Computed values

crystal & symmetry & case & method & remark & result \\
\hline
Zn2Y2Cu2As3P & Cm & +1% biaxial strain in the (001) plane & r2SCAN & - & energy relative to the unstrained cell 1.521 meV/atom; mean in-plane stress, positive in tension 1.280 GPa \\
GaSc$_{2}$N$_{3}$ & I4/mmm & +2% (001) biaxial strain & PET-OMAD-S (machine-learned potential) & - & energy relative to the unstrained cell 8.542 meV/atom; mean in-plane stress, positive in tension 6.030 GPa \\
Al4PAs2Sb & I-42m & +3% uniaxial strain along [100] & PET-OMat-S (machine-learned potential) & - & energy relative to the unstrained cell 4.858 meV/atom; uniaxial stress, positive in tension 2.204 GPa \\
ordered HgSe$_{0.75}$Te$_{0.25}$ & R3m & +1.2% (11-20) biaxial strain & Stillinger-Weber (force field) & - & energy relative to the unstrained cell 1.911 meV/atom; mean in-plane stress, positive in tension 0.859 GPa \\
CsH2I & Pmmn & +2.4% biaxial strain in the (001) plane, other dimensions held & MS2 & - & energy relative to the unstrained cell 1.992 meV/atom; mean in-plane stress, positive in tension 0.415 GPa \\
tetragonal yttrium dicarbide & - & uniaxially strained by -2% along [110] & CHGNet 0.3.0 (machine-learned potential) & - & energy relative to the unstrained cell 2.594 meV/atom; uniaxial stress, positive in tension -3.316 GPa \\
β1-AlCu$_{3}$ & Fm-3m & uniaxially strained by +1.5% along [111] & EAM (force field) & - & energy relative to the unstrained cell 1.478 meV/atom; uniaxial stress, positive in tension 2.264 GPa \\
PtSnZrS$_{6}$ & P3m1 & under +1.5% shear between [1-100] and [0001] & PET-OMAD-S+D3(BJ) (machine-learned potential) & doubtful: it relaxed to a cell whose proportions differ from the given one's by over 8% & energy relative to the unstrained cell 0.310 meV/atom; shear stress 0.345 GPa \\
epsilon-indium sulphide & - & -0.5% (10-10) biaxial strain & r2SCAN & - & energy relative to the unstrained cell 0.399 meV/atom; mean in-plane stress, positive in tension -0.585 GPa \\
AlCdSbSe & R3m & -2% (0001) biaxial strain & r2SCAN & - & energy relative to the unstrained cell 7.744 meV/atom; mean in-plane stress, positive in tension -2.191 GPa \\
α-dimagnesium tricarbide & - & -2.4% (001) biaxial strain & LDA & - & energy relative to the unstrained cell 8.851 meV/atom; mean in-plane stress, positive in tension -4.805 GPa \\
Cd$_{4}$SnSe$_{5}$ & I-4 & +3% (001) biaxial strain & SG4 & - & energy relative to the unstrained cell 4.340 meV/atom; mean in-plane stress, positive in tension 0.795 GPa \\
ordered Cd$_{0.75}$Hg$_{0.25}$S$_{0.5}$Te$_{0.5}$ & P3m1 & uniaxially strained by +2% along [0001] & r2SCAN+rVV10+SOC & - & energy relative to the unstrained cell 2.176 meV/atom; uniaxial stress, positive in tension 1.198 GPa \\
Ni$_{4}$PdCo & Cmmm & +0.75% (001) biaxial strain & PET-OMat-S (machine-learned potential) & - & energy relative to the unstrained cell 0.929 meV/atom; mean in-plane stress, positive in tension 1.675 GPa \\
PtSnS$_{2}$Se$_{2}$ & P-3m1 & -1% (0001) biaxial strain & r2SCAN+D3(BJ) & - & energy relative to the unstrained cell 2.312 meV/atom; mean in-plane stress, positive in tension -1.665 GPa \\
GaZnAsS & R3m & +2.25% biaxial strain in (0001), no Poisson relaxation & PBEsol & - & energy relative to the unstrained cell 9.838 meV/atom; mean in-plane stress, positive in tension 3.625 GPa \\
Pd$_{7}$Ti & Fm-3m & +1.5% (001) biaxial strain & PET-OMat-S (machine-learned potential) & - & energy relative to the unstrained cell 2.856 meV/atom; mean in-plane stress, positive in tension 2.064 GPa \\
Cu₂CdTiS₄ & I4̄2m & -1% uniaxial strain parallel to [100] & PET-OMat-S (machine-learned potential) & - & energy relative to the unstrained cell 0.208 meV/atom; uniaxial stress, positive in tension -0.335 GPa \\
ordered Mg$_{0.25}$Cd$_{0.75}$Se$_{0.25}$Te$_{0.75}$ & P3m1 & uniaxially strained by +0.75% along [11-20] & r2SCAN & - & energy relative to the unstrained cell 0.226 meV/atom; uniaxial stress, positive in tension 0.288 GPa \\
InGaBi2S2 & Cm & +3.38% shear strain between [001] and [010] & SevenNet-0+D3(BJ) (machine-learned potential) & - & energy relative to the unstrained cell -0.079 meV/atom; shear stress -0.025 GPa \\
ordered WAl$_{0.5}$Ga$_{0.5}$S$_{4}$ & Cm & under +6.75% shear between [010] and [100] & PET-OMat-S (machine-learned potential) & - & energy relative to the unstrained cell 9.091 meV/atom; shear stress 2.216 GPa \\
Zr$_{3}$S$_{2}$Se$_{4}$ & P-3m1 & -1% (0001) biaxial strain & r2SCAN+D3(BJ) & - & energy relative to the unstrained cell 2.339 meV/atom; mean in-plane stress, positive in tension -1.549 GPa \\
ordered MgSe$_{0.25}$Te$_{0.75}$ & R3m & -1.6% (0001) biaxial strain & PBEsol & - & energy relative to the unstrained cell 3.325 meV/atom; mean in-plane stress, positive in tension -1.072 GPa \\
AcZn2PN4 & I-42m & +1.5% biaxial strain in the (100) plane & PBEsol & - & energy relative to the unstrained cell 3.829 meV/atom; mean in-plane stress, positive in tension 3.237 GPa \\
ordered Mg$_{0.4}$Zn$_{0.6}$S$_{0.6}$Te$_{0.4}$ & R3m & +2% uniaxial deformation along [1-100], cell otherwise fixed & PET-OMat-S (machine-learned potential) & - & energy relative to the unstrained cell 2.569 meV/atom; uniaxial stress, positive in tension 1.627 GPa \\
Sn2Ge2Se3Te & Pm & +1.5% uniaxial strain along [010] & rVV10 & - & energy relative to the unstrained cell 0.770 meV/atom; uniaxial stress, positive in tension 0.570 GPa \\
Zn4SSeTe2 & Cm & -3% uniaxial strain along [010] & r2SCAN & - & energy relative to the unstrained cell 5.583 meV/atom; uniaxial stress, positive in tension -2.449 GPa \\
Mg5ZnO6 & R32 & -0.5% biaxial strain in the (0001) plane & PBEsol & - & energy relative to the unstrained cell 0.527 meV/atom; mean in-plane stress, positive in tension -1.324 GPa \\
Ag3PS4 & Pmn21 & +0.5% biaxial strain in the (100) plane & r2SCAN+D4 & - & energy relative to the unstrained cell 0.263 meV/atom; mean in-plane stress, positive in tension 0.390 GPa \\
Ge3Si11 & R3m & +0.8% uniaxial strain along [1-100] & Tersoff (force field) & - & energy relative to the unstrained cell 0.580 meV/atom; uniaxial stress, positive in tension 1.134 GPa \\
ordered Al$_{0.5}$In$_{0.5}$N & P-4m2 & uniaxially strained by +3% along [100] & SOGGA11 & - & energy relative to the unstrained cell 6.750 meV/atom; uniaxial stress, positive in tension 5.539 GPa \\
Zr$_{3}$GeO$_{8}$ & I-42m & under +1.5% shear between [001] and [110] & MS0 & - & energy relative to the unstrained cell 0.232 meV/atom; shear stress 0.449 GPa \\